Computed values

DFT (r2SCAN) run on CuSnF6 (C2/c, no. 15) finished: nearest-neighbour Cu–F distance = 1.92 Å, nearest-neighbour Sn–F distance = 1.94 Å
r²SCAN+rVV10 run on ZnIn2Te2Se2 (P1, no. 1) finished: effective mass mn* for electrons 6° away from [01−1] = 0.12 mₑ, electron m* at 13° relative to the a axis = 0.14 mₑ, effective mass mn* for electrons 21° away from [111] = 0.19 mₑ
r²SCAN+rVV10 run on C4H8Cl2GeO2 (C2/c) finished: ΔE(VB1–VB2) = 0.00 eV
r²SCAN+rVV10 run on Rb3K4LiI8 (R-3m) finished: mean atoms-in-molecules (AIM) charge on Rb = 0.81 e, mean atoms-in-molecules (AIM) charge on K = 0.83 e, mean atoms-in-molecules (AIM) charge on Li = 0.94 e, mean atoms-in-molecules (AIM) charge on I = -0.84 e
r²SCAN+rVV10 run on C12H16B2Mg (P2_1/c, no. 14) finished: E above hull = 109 meV per atom, cohesive energy of the solid = 4.75 eV atom⁻¹, calculated density = 1.17 g cm⁻³
DFT (r2SCAN) run on La2Cu2O5 (P4_2/m, no. 84) finished: single-crystal elastic constant C11 = 219 GPa, single-crystal elastic constant C12 = 100 GPa, single-crystal elastic constant C13 = 80.7 GPa, single-crystal elastic constant C33 = 304 GPa, single-crystal elastic constant C44 = 36.8 GPa, single-crystal elastic constant C66 = 64.5 GPa
r²SCAN+rVV10 run on GeB2O3F2 (P31m) finished: n(Ge 4s) per atom summed over filled states = 1.8, occupied Ge 4s band center relative to the valence band maximum = -3.97 eV, n(Ge 4p) per atom summed over filled states = 1.1, occupied Ge 4p band center relative to the valence band maximum = -3.42 eV, n(B 2p) per atom summed over filled states = 1.0, occupied B 2p band center relative to the valence band maximum = -6.52 eV
DFT (r2SCAN) run on Ba6PdAu (R-3, no. 148) finished: intraband plasma frequency = 1.79 eV, vF,rms = 2.96 ×10⁵ m/s, ρλ = 48.2 ×10⁻¹⁶ Ω m², smallest intraband plasma frequency = 1.56 eV, plasma frequency along the direction where it is highest = 2.19 eV, product of bulk resistivity and mean free path (ρ0λ) along the optimal axis = 33.3 ×10⁻¹⁶ Ω m²